Computed values

AuIrNiZn3Zr3 (P-6, no. 174)
functional: r²SCAN
imaginary part of the interband dielectric function at 3 eV: 13
imaginary part of the interband dielectric function at 5 eV: 8.9

Co2La6Mg (C2/m, no. 12)
functional: r²SCAN
imaginary part of the interband dielectric function at 3 eV: 12
imaginary part of the interband dielectric function at 5 eV: 5.0

PPdRbSe4 (I4/mcm, no. 140)
functional: r²SCAN+rVV10
number of 4p electrons per rubidium atom in filled states: 6.0
band center ε_4p − E_VBM of occupied Rb states: -10.45 eV
number of 4d electrons per palladium atom in filled states: 9.0
band center ε_4d − E_VBM of occupied Pd states: -2.07 eV
number of 3p electrons per phosphorus atom in filled states: 2.9
number of 4p electrons per selenium atom in filled states: 4.5

AgGaIn2 (P4/mmm, no. 123)
functional: r²SCAN
average Bader volume of Ag: 20.2 Å3
average Bader volume of In: 21.9 Å3
average Bader volume of Ga: 20.8 Å3